Simulation summary

- m-zirconia, C_O-C_O pair, charge -1, spin 1/2, on the O site with 4 Zr at a mean 2.21 Å and the O site with 3 Zr at a mean 2.09 Å, about C1 symmetry, nucleus: Zr with 6 O at 2.03 to 2.51 Å and 1 C at 2.26 Å, 2.26 Å from the atom with the most spin: DD-PBE0 on HSE06 geometries (remark: hardly checked against measurements for such a metal; this charge is never the stable one; much of the isotropic part may be the PAW potential's error; the isotropic part is numerically unsure by about 3 MHz; the orbital term is left out, and may be large; the isotropic part lacks core polarization) isotropic ⁹¹Zr hyperfine coupling a 26.9 MHz
- HfZrO4 (space group Pc), C on O's site next to Si on Hf's site, polar orthorhombic phase, Hf and Zr in alternate (001) planes, charge +1, spin 1/2, on the O site with 2 Hf and 1 Zr at a mean 2.11 Å, about C1 symmetry, nucleus: Zr with 7 O at 2.02 to 2.87 Å and 1 C at 2.45 Å, 2.45 Å from the atom with the most spin: DFT-HSE06 (remark: the isotropic part is numerically unsure by about 3 MHz; the isotropic part lacks core polarization) isotropic ⁹¹Zr hyperfine coupling a 15.0 MHz